{"compound": "Cl at the coincidence interface of Rh(111) with N-terminated WC-type TaN(0001)", "system": "substituting on the most open Rh site, one solute atom per 1.00 nm², matched at 16:13 surface cells, rotated by 13.9°, TaN strained by 1.5% and 1.5%", "method": "r2SCAN meta-GGA", "remark": "not checked against measurements; an idealized interface, with no sites tried inside the TaN", "solute segregation energy, referenced to a substitutional site in bulk Rh (negative values favour segregation) [eV]": -0.05}
{"compound": "Sn at the Rh Σ3 (112)[1-10] symmetric tilt GB (fcc)", "system": "replacing the least crowded rhodium atom, one solute atom for every 0.71 nm²", "method": "r2SCAN meta-GGA", "remark": "this method missed its lab check", "solute segregation energy, referenced to a substitutional site in bulk Rh (negative values favour segregation) [eV]": -0.31}
{"compound": "interfacial W in the Rh(111)/Ti-TiN(111) coincidence interface (Ti-terminated TiN)", "system": "Γ = 1/1.00 atoms/nm², 16:13 interface supercell, twisted by 13.9°, TiN lattice strained -0.4% and -0.4%", "method": "DFT (PBEsol)", "remark": "not checked against measurements; an idealized interface, with no sites tried inside the TiN", "segregation energy at the most stable site, relative to a substitutional site in bulk Rh (negative = favorable segregation) [eV]": 0.18}
{"compound": "manganese at the coincidence-lattice interface of rhodium (111) with the oxygen-terminated (0001) face of α-quartz SiO2", "system": "Γ = 1/0.81 atoms/nm², 13:4 interface supercell, twisted by 13.9°, SiO2 lattice strained -1.5% and -1.5%", "method": "r2SCAN meta-GGA", "remark": "not checked against measurements; an idealized interface, with no sites tried inside the SiO2", "segregation energy at the most stable site, relative to a substitutional site in bulk Rh (negative = favorable segregation) [eV]": -1.06}